PBEsol on HSE06 geometries run on m-zirconia, Ga on the Zr site (Ga_Zr), charge 0, spin 1/2, about C1 symmetry, nucleus: Zr with 7 O at 2.03 to 2.28 Å, 2.28 Å from the atom with the most spin (remark: a lower, rearranged state exists; the isotropic part lacks core polarization) finished: ⁹¹Zr anisotropic hyperfine coupling constant b (A∥ = a + 2b) = 0.40 MHz
LAK with a full core hole on r²SCAN geometries run on InGaZnO4 in a low-density amorphous state at 5.53 g/cm³, O atom (neighbours Ga at 1.91 Å (which has 4 O), Zn at 1.98 Å (4 O), Zn at 2.12 Å (4 O), Zn at 2.13 Å (5 O); 2.46 Å from the defect) at an O vacancy (charge +2; the missing O was bonded to 1 In, 1 Ga and 2 Zn; nearest metals Zn at 1.5 Å, Ga at 2.3 Å, In at 2.4 Å, Ga at 3.2 Å and Zn at 3.3 Å), spectral broadening 1 eV, measured ZnO peak used as the energy calibration standard (remark: not checked against measurements; a learned potential made the glass) finished: oxygen K-edge photoabsorption cross section at peak 1 of 3 = 1.16 Mb, maximum cross-section σ_max of O K-edge absorption peak 2 of 3 = 1.02 Mb, O K-edge absorption cross section at the 3rd of 3 peaks = 0.41 Mb
DFT-r2SCAN run on amorphous In-Zn-O with In:Zn = 2:1, O atom (bonded to 3 In and 1 Zn at 2.04 to 2.24 Å), quenched structure 3, no defects (remark: such values missed their lab check; a learned potential made the glass) finished: ¹⁷O C_Q = -1.31 MHz, η (EFG) = 0.54
DFT-r2SCAN run on amorphous Ga-Zn-O with Ga:Zn = 1:1, Zn atom (bonded to 4 O at 1.94 to 2.01 Å), quenched structure 7, no defects (remark: such values missed their lab check; a learned potential made the glass) finished: nuclear quadrupole coupling constant C_Q of ⁶⁷Zn = 11.2 MHz, η (EFG) = 0.39
DD-r²SCAN + one-dimensional multiphonon theory with HSE06 coupling run on zincblende cadmium telluride (F-43m), missing Te atom (v_Te), M_tot = 1 μ_B at q = +1, M_tot = 0 μ_B at q = 0 (remark: one charge is never the lowest (negative U); one vibration describes it poorly; from an extrapolated curve; such values missed their lab check badly, and real capture can be far faster) finished: hole capture cross section by direct multiphonon emission at 300 K for the defect in charge state 0 = 1.9e-14 cm²
r²SCAN+rVV10 run on polar orthorhombic (Pca21) HfO2 with Sc on 12.5% of the cation sites and compensating vacancies on 3.12% of the O sites, (111) film at -2% biaxial strain, one quasi-random Hf28Sc4O62 cell, uniform polarization reversal through the tetragonal structure (remark: includes an atom's hop to another site; the tetragonal structure is distorted) finished: volume per cation site (TS) = 32.46 Å³, calculated bandgap (at the transition state) = 4.39 eV
LAK on r²SCAN geometries run on Zn2SnO4 (P4122) doped with F on 1.56% of the O sites (7.7×10²⁰ cm⁻³), periodic dopant array (neutral), site among 3 Zn and 1 Sn, lattice not relaxed for doping (undoped r2SCAN), site symmetry 1, without SOC (remark: not checked against measurements; another form is close in energy, and other methods may prefer it) finished: doping-induced valence band edge shift (aligned at the host cores) = -0.018 eV, spectral weight PKm(k) of the valence band edge state = 95 %, fraction of the valence band edge state on fluorine = 0.0 %, CBM shift upon doping, with host-core alignment = -0.067 eV, Bloch spectral weight of the CB edge = 99 %, percentage contribution of fluorine to the conduction band minimum (CBM) = 0.4 %
ωB97X-D3(BJ) run on metathesis reaction MoF5 + SiCl4 → MoClF4 + SiCl3F in the gas phase finished: d(Mo–Cl) of the new bond in the first product = 2.21 angstrom, Mo-Cl Mayer BO (bond formed, product 1) = 1.17, Hirshfeld charge of Mo in the first product = 0.98 e, length of the new silicon–fluorine bond in the second reaction product = 1.58 angstrom, Mayer bond order of the second product's new silicon–fluorine bond = 1.18, q(Si) (Hirshfeld, second product) = 0.42 e
DD-PBE0 run on O-site F dopant in amorphous InGaZnO (In/Ga/Zn = 5/1/6) (remark: a learned potential made the glass; not checked against measurements; a lower hop is often missed; one hop doesn't show how mobile it is) finished: SD of the lowest hop barrier over sites, F hopping at charge +1 = 0.57 eV
r²SCAN on r²SCAN+rVV10 geometries run on (101) surface of α-cristobalite SiO2 with a single-silanol density of 4.9 nm⁻², C atom (in C6H18MoN3; bonded to 3 H and N; one of 6 alike) of the adsorbed product of the step O-H* + Mo(NMe2)4 → O-Mo(NMe2)3* + HNMe2, θ = 0.61 nm⁻² (remark: the product may have lower forms) finished: initial-state Bader charge of C (no core hole) = 0.39 e, QTAIM charge of C in the presence of the core hole, including the hole's charge = -0.75 e, screening electrons gained by the adsorbate with the core hole (Bader count, which overstates charge transfer) = 0.10, initial-state ΔBE(C 1s) range across like atoms (max − min) = 0.24 eV
BEEF-vdW on rev-vdW-DF2 geometries run on unmodified aluminum (111), ordered monolayer of the phosphonic acid C11H25O3P (R-PO(OH)2 → RPO3H* + ½ H2, R = undecyl), surface density 4.15 molecules per nm², 2 in each cell (remark: not checked against measurements) finished: substrate work function before coating = 4.27 eV
LAK + Landauer transport run on Sn at the Σ3 (111)[1-10] symmetric tilt grain boundary (coherent twin) in fcc Ir, substituting for Ir, 5.21 solute atoms per nm² (remark: the same calculation in r2SCAN missed its lab check on pure metals' clean boundaries; may not be converged) finished: impurity-induced excess boundary resistance (resistance × area) = 0.476 fΩ m², specific resistance (resistance × area) = 0.576 fΩ m², R̄ = 51.7 %, specific Landauer conductance (per unit area) = 0.8982 ×10¹⁵ S/m²
DFT-r2SCAN run on carbon interstitial near the heterointerface of an amorphous HfO2 film on amorphous In3GaZn2O8, 0.9 Å into the amorphous In3GaZn2O8 from interface 2, bonded to 3 O at charge +4, bonded to 1 In + 2 O at charge +2, Fermi level at the VBM of amorphous In3GaZn2O8, against graphite (remark: one site in one model; includes a wider rearrangement of the stack; not converged with the cell's size; its depth differs with its charge; not checked against measurements) finished: formation energy (q = +4) = -4.74 eV
HSE06 on r²SCAN geometries run on amorphous In-Ga oxide (In:Ga = 3:1), In atom (neighbours O at 2.10, 2.10, 2.21, 2.27 and 2.50 Å; H at 1.84 Å; nearest metal Ga at 3.10 Å; 1.84 Å from the defect) at interstitial H (charge -1; as H on metal; nearest metals In at 1.8 Å, In at 2.3 Å, Ga at 2.4 Å, Ga at 2.6 Å and Ga at 2.9 Å) (remark: such values missed their lab check, which had only other elements; a learned potential made the glass; it may ionize in a larger cell; usually not the lowest form at this charge; the sign means little, as η is near 1) finished: C_Q (e²qQ/h) of ¹¹⁵In = -287 MHz, η (EFG) = 0.91
r²SCAN on HSE06 geometries run on ferroelectric orthorhombic hafnium oxide, Sr on the Hf site next to Ta on the Hf site (Sr_Hf–Ta_Hf), charge 0, spin 1/2, about C1 symmetry, nucleus: Sr with 8 O at 2.31 to 3.05 Å, part of the defect, 2.32 Å from the atom with the most spin (remark: this charge is never the stable one; the electron may be partly the host's own; the isotropic part lacks core polarization) finished: isotropic ⁸⁷Sr hyperfine coupling constant = -24.2 MHz, ⁸⁷Sr anisotropic hyperfine coupling b (A∥ = a + 2b) = -7.21 MHz
rev-vdW-DF2 run on uncovered (110) surface of SnO2 with the rutile structure, ordered monolayer of the thiol C6H6S (R-SH → RS* + H*, R = phenyl, H* on a surface anion), surface density 2.33 molecules per nm², 1 in each cell (remark: this kind of calculation missed its lab check; sensitive to the slab's thickness; such tilts were far too large) finished: tail-group tilt (from surface normal) = 59 deg